* gamma-Co2SiO4: r2SCAN+U compression modulus 212 GPa; vs experiment: bulk modulus 210 GPa (γ (spinel), 298 K, fitted together with K' = 3.1)